Computed values

| Compound | Space group | Functional | Result |
|---|---|---|---|
| C12H8Cl6O2 | P-1 | r2SCAN+rVV10 | Cl 3p orbital occupancy per atom 5.0; VBM-referenced center of mass of the occupied Cl 3p partial DOS -3.02 eV |
| C12H7ClFN3 | P-1 | r2SCAN+rVV10 | mean Bader charge on carbon atoms 0.25 e; mean Bader charge on hydrogen atoms 0.10 e; mean Bader charge on nitrogen atoms -0.95 e; mean Bader charge on chlorine atoms -0.21 e; mean Bader charge on fluorine atoms -0.70 e |
| SrCdSe2O6 | P21/c | r2SCAN shifted to the HSE06 gap | lowest photon energy with direct absorption coefficient α_dir ≥ 1 μm⁻¹ 5.81 eV; computed absorption onset energy minus bandgap 0.06 eV; lowest photon energy with direct absorption coefficient α_dir ≥ 10 μm⁻¹ 6.01 eV; absorption coefficient at 589 nm from direct transitions 0.00 per μm; theoretical maximum power conversion efficiency of a 0.5 μm thick solar cell from direct absorption 0.0 % |
| CuNiLaGe2 | P4/nmm | DFT (r2SCAN) | absolute value of eQV_zz/h at the nickel nucleus 8.23 MHz; highest zero-field quadrupole resonance frequency of the Ni nuclei 4.12 MHz; zz component of the Cu electric-field-gradient tensor in its principal axis system -1.02 ×10²¹ V/m²; asymmetry parameter η of the Cu EFG tensor 0.00; absolute value of eQV_zz/h at the copper nucleus 5.44 MHz; highest zero-field quadrupole resonance frequency of the Cu nuclei 2.72 MHz |
| PbVO2(PO4) | P21/c | DFT (r2SCAN) | average atomic basin volume of lead from Bader analysis 21.5 Å3; average atomic basin volume of vanadium from Bader analysis 6.5 Å3; average atomic basin volume of phosphorus from Bader analysis 2.8 Å3; average atomic basin volume of oxygen from Bader analysis 14.3 Å3 |
| Ni4TbSi | Cmmm | DFT (r2SCAN) | bulk modulus 170 GPa |
| ordered TiTa2.5Nb2.5 | C2/m | DFT (r2SCAN) | mean Bader charge on titanium atoms 0.92 e; mean Bader charge on tantalum atoms -0.29 e; mean Bader charge on niobium atoms -0.08 e |
| β-K2Te2 | - | GW (G0W0 from r2SCAN) | computed energy gap 2.2 eV |
| LuSI | Pmmn | hybrid DFT (HSE06) | computed smallest direct band-gap energy E_g,dir 3.41 eV; computed E_g^SOC 3.21 eV; computed SOC-corrected minimum direct gap 3.21 eV |
| Mo6ZrCs8O24 | C2/m | DFT (r2SCAN) | hole band mass in a direction inclined at 4° to [001] 33 mₑ |
| MnTl2GeTe4 | I-42m | r2SCAN+rVV10 | VBM-referenced center of mass of the occupied Ge 4s partial DOS -9.24 eV; Ge 4p orbital occupancy per atom 2.5; Te 5s orbital occupancy per atom 1.8; VBM-referenced center of mass of the occupied Te 5s partial DOS -10.76 eV; Te 5p orbital occupancy per atom 4.4; VBM-referenced center of mass of the occupied Te 5p partial DOS -2.18 eV |
| Pd4Ca3P4 | Pmmm | DFT (r2SCAN) | elastic stiffness C11 132 GPa; elastic stiffness C12 64.7 GPa; elastic stiffness C13 60.7 GPa; elastic stiffness C22 185 GPa; elastic stiffness C23 94.7 GPa; elastic stiffness C33 208 GPa |